At the r2SCAN+rVV10 level, orthorhombic Ba2S4Sn in Ama2 shows a computed Eg of 2.96 eV.

At the HSE06 level, BaCa2(CO3)2F2 in Cmcm shows a computed Eg of 6.78 eV.

At the r2SCAN+rVV10 level, C22H24N2O6S in P1 shows a computed Eg of 2.44 eV.

In experiments on MgO (magnesia, Fm-3m), the band gap is 7.8 eV. At the HSE06 level, MgO in P3m1 shows a computed Eg of 5.22 eV.

According to HSE06, orthorhombic C5H5NO5S in P2_12_12_1 has a computed Eg of 6.25 eV.

At the r2SCAN+rVV10 level, SrSe3 in Aea2 shows a computed Eg of 0.51 eV.

At the HSE06 level, Cr2TiTe4 in C2/m shows a computed Eg of 0.00 eV.

According to HSE06, triclinic PS2ScSe2 in P-1 has a computed Eg of 2.24 eV.